Computed values

| formula | symmetry | case | method | remark | result |
|---|---|---|---|---|---|
| chrome carbide (Cr$_3$C$_2$) | Cmcm | (110) surface, film 8.0 angstroms in thickness | HSE06 | - | work function 4.16 eV |
| In2Cu2Sn | C2/c | (001) surface, 5.7 Å film | PBEsol | - | work function 4.33 eV |
| thortveitite (scandium disilicate) | - | Zn on the Si site (ZnSi), 1/8 substitution | HSE06 | - | lattice constant a 6.651 Å; lattice constant b 8.502 Å; lattice constant c 4.701 Å; mean distance from the doped site to its 4 nearest neighbours 1.943 Å; change in volume per atom 2.460 % |
| Mo$_2$AsS$_2$(010) surface | P2$_1$/m | film 6.3 angstroms in thickness | r2SCAN | - | density of states within about 0.2 eV of the Fermi level 0.487 states/eV per atom |
| pentavanadium octasulfide (V$_5$S$_8$) | C2/m | I on the S site (I$_{\mathrm{S}}$) (site 2 of 3), 1/16 substitution | PBEsol+DMFT | - | largest lasting moment of a d shell in the paramagnet 2.190 μB; largest instantaneous moment of a d shell 2.553 μB |
| copper(II) oxide (CuO) | P4$_2$/mmc | Mo on the Cu site (MoCu), 1/16 substitution | r2SCAN | - | density of states within about 0.4 eV of the Fermi level 0.207 states/eV per atom; spin polarisation near the Fermi level 8.41 %; largest spin moment on one atom 1.368 μB |
| chalcopyrite magnesium silicon phosphide | - | Sc on the Mg site (ScMg), 1/16 substitution | r2SCAN | doubtful: the moment doesn't fit the electron count, so bands are partly filled on this k-mesh | net spin moment of the cell 0.750 μB; largest spin moment on one atom 0.339 μB |
| intermetallic Mg$_3$Sc$_3$Pd$_2$Au | - | (10$\bar{1}$0) slab, approximately 12 Å thick, indexed in the ordered unit cell, with Cd on the outermost Mg sites | PBEsol | - | mean distance to the nearest neighbour 2.701 Å; height between the outermost atoms 10.78 Å; distance from a replaced site to the nearest atom of the rest of the film 2.732 Å |